According to HSE06+D3(BJ), trigonal ordered Ta0.5Nb0.5S2 in P-3m1, No. 164 (-2% biaxial strain in the (0001) plane) has a DOS near E_F (about ±0.4 eV) of 0.534 states/eV per atom, an energy difference ΔE with respect to the unstrained lattice of 13.62 meV per atom and a mean in-plane stress σ_∥ (positive = tensile) of -6.260 GPa.
According to r2SCAN+SOC, Sr4Ru2CoNiSi4 in P1 has a DOS near E_F (about ±0.4 eV) of 0.577 states/eV per atom.
At the GGA-PBEsol level, rhombohedral PdPtCo3 in R3m, No. 160 (spins alternating (11-20) planes) shows a DOS near E_F (about ±0.4 eV) of 1.911 states/eV per atom and a largest atomic spin magnetic moment of 1.576 μ_B.
At the HSE level, orthorhombic Sn4Mn4YLa2 in Immm, No. 71 (at 4 GPa) (remark: not the ground state) shows a DOS near E_F (about ±0.4 eV) of 0.515 states/eV per atom, a spin polarisation of the electronic states near the Fermi level of -61.78 % and a largest atomic spin magnetic moment of 4.348 μ_B.
According to r²SCAN, tetragonal BiFeO4 in I4_1/a, No. 88 has a DOS near E_F (about ±0.4 eV) of 0.248 states/eV per atom, a spin polarisation of the electronic states near the Fermi level of 68.64 % and a largest atomic spin magnetic moment of 2.698 μ_B.
According to GGA-PBEsol, trigonal Ta2FeBa3O9 in P-3m1, No. 164 (+3% biaxial strain in the (0001) plane, other dimensions held) has a DOS near E_F (about ±0.4 eV) of 0.219 states/eV per atom, a spin polarisation of the electronic states near the Fermi level of -99.98 %, a largest atomic spin magnetic moment of 3.580 μ_B, an energy difference ΔE with respect to the unstrained lattice of 25.63 meV per atom and a mean in-plane stress σ_∥ (positive = tensile) of 9.386 GPa.
According to HSEsol, Sc6As4TeS in C2/m (+2% uniaxial strain along [001]) has a DOS near E_F (about ±0.4 eV) of 0.287 states/eV per atom.
At the LDA level, CuPbF6 in R-3 shows a DOS near E_F (about ±0.4 eV) of 0.302 states/eV per atom, a spin polarisation of the electronic states near the Fermi level of -90.43 % and a largest atomic spin magnetic moment of 0.712 μ_B.
At the LDA level, Al6PSb5 in Pmmm (at 1.5 GPa) shows a DOS near E_F (about ±0.4 eV) of 0.479 states/eV per atom.
According to r²SCAN, cubic plutonium dodecaboride in Fm-3m, No. 225 (+1% uniaxial strain along [001]) has a DOS near E_F (about ±0.4 eV) of 0.158 states/eV per atom, a spin polarisation of the electronic states near the Fermi level of 20.01 %, a largest atomic spin magnetic moment of 4.519 μ_B, an energy difference ΔE with respect to the unstrained lattice of 1.000 meV per atom and a uniaxial tensile stress (negative in compression) of 4.191 GPa.
According to GGA-PBEsol, orthorhombic Bi2Fr9Sb in Immm, No. 71 (-0.75% biaxial strain in the (010) plane) has a DOS near E_F (about ±0.4 eV) of 0.568 states/eV per atom, an energy difference ΔE with respect to the unstrained lattice of 0.113 meV per atom and a mean in-plane stress σ_∥ (positive = tensile) of -0.049 GPa.
According to vdW-DF-cx, trigonal Sn3Si5C6Ge2 in P3m1, No. 156 has a DOS near E_F (about ±0.4 eV) of 0.133 states/eV per atom.
At the GGA-PBEsol level, monoclinic AlIn5P6 in C2/m, No. 12 shows a DOS near E_F (about ±0.4 eV) of 0.440 states/eV per atom.
At the SCAN level, V3MnGa2C2 in P3m1 shows a DOS near E_F (about ±0.4 eV) of 0.455 states/eV per atom, a spin polarisation of the electronic states near the Fermi level of -19.47 % and a largest atomic spin magnetic moment of 2.853 μ_B.
At the BLYP level, hexagonal NiV5 in P6_3/mmc, No. 194 shows a DOS near E_F (about ±0.4 eV) of 1.222 states/eV per atom.
At the r2SCAN+rVV10+SOC level, tetragonal Ag6AuCuSc4 in I4mm, No. 107 shows a DOS near E_F (about ±0.4 eV) of 0.346 states/eV per atom.
At the SOGGA level, monoclinic PtMo2ReSe8 in P2/m, No. 10 shows a DOS near E_F (about ±0.4 eV) of 0.675 states/eV per atom.
According to HSE, In2Au4BiSb in Amm2 has a DOS near E_F (about ±0.4 eV) of 0.325 states/eV per atom.
At the HSE level, monoclinic Si5S6 in C2/m, No. 12 (+0.8% uniaxial strain along [100]) shows a DOS near E_F (about ±0.4 eV) of 0.236 states/eV per atom.
At the r²SCAN level, cubic ZnCuScMg in P-43m, No. 215 shows a DOS near E_F (about ±0.4 eV) of 0.503 states/eV per atom.
According to BEEF-vdW, Fe3PtPdNi7 in Pmmm (+1.8% shear strain between [010] and [001]) has a DOS near E_F (about ±0.4 eV) of 0.941 states/eV per atom, a spin polarisation of the electronic states near the Fermi level of -64.27 % and a largest atomic spin magnetic moment of 2.985 μ_B.
According to r²SCAN, tetragonal ordered Mo0.5W0.5Si2 in P4/nmm, No. 129 (-1% biaxial strain in the (001) plane) has a DOS near E_F (about ±0.4 eV) of 0.088 states/eV per atom, an energy difference ΔE with respect to the unstrained lattice of 4.570 meV per atom and a mean in-plane stress σ_∥ (positive = tensile) of -5.443 GPa.
At the optPBE-vdW level, CoAu3In3Sn in Pmm2 (no spin) shows a DOS near E_F (about ±0.4 eV) of 0.580 states/eV per atom.
According to r²SCAN, orthorhombic Ga2CuTe4 in Aem2, No. 39 has a DOS near E_F (about ±0.4 eV) of 0.448 states/eV per atom and an energy per atom referenced to the I-42m atomic arrangement of 6.163 meV per atom.